Computed values

1. Sr2CuSi3 (Fmmm), species: O2: r²SCAN energy release (−ΔE) on reactive uptake of O<sub>2</sub> 9.99 eV per molecule, relative mass taken up as O<sub>2</sub> in the first step 18.7 %